Computed values

Task: estimate the rev-vdW-DF2 result for InScAsCl (R3m) (at a pressure of 2 GPa).
Answer: hole mass (harmonic mean over directions) 1.132 m_e

Q: What does MACE-MPA-0 (machine-learned potential) give for CdSnHg$_{2}$Se$_{4}$ (Pmmm) (-4.5% isotropic strain within the (001) plane)?
A: The volume is 24.1 Å³ per atom.

Task: estimate the MACE-MPA-0 (machine-learned potential) result for CdZn$_{3}$S$_{4}$ (P3m1) (+2.4% [0001] uniaxial strain).
Answer: energy relative to the unstrained cell 4.007 meV/atom and uniaxial stress, positive in tension 2.492 GPa

Task: estimate the GGA-PBE result for Al$_{3}$GaSb$_{4}$ (P$\bar{4}$3m) (-1% isotropic strain within the (001) plane).
Answer: energy relative to the unstrained cell 1.540 meV/atom and mean in-plane stress, positive in tension -0.825 GPa